Simulation summary

compound & space group & case & theory & result \\
\hline
Pb₅S₂SeTe₂ & Imm2, orthorhombic & - & HSE & theoretical direct band gap 0.784 eV \\
LiO₂(001) & Pa-3, cubic & 9.6 Å thick film & r2SCAN+D4 & theoretical direct band gap 0.424 eV \\
HfSnPtS₆ & P312, trigonal & - & HSE & theoretical direct band gap 2.340 eV; hole eff. mass (directional harmonic avg.) 1.148 m_e \\
NbCoCuIn & F-43m, cubic & - & HISS+SOC & theoretical direct band gap 1.094 eV \\
FrTlCl3 & Fm-3m & (110) surface, 7.8 Å film & HSE & theoretical direct band gap 3.311 eV \\
SrAg₂Te₂(100) & I4/mmm, tetragonal & 8.4 Å thick film & HISS & theoretical direct band gap 1.253 eV \\
TaAsO₅ & - & film with its surfaces parallel to the (100) planes, roughly 10 angstroms thick, using the ordered phase's crystallographic axes, outermost oxygen atoms replaced by sulfur & sX-LDA & theoretical direct band gap 1.918 eV \\
AlTiTaO₆ & P4₂nm, tetragonal & - & AM05 & theoretical direct band gap 1.935 eV \\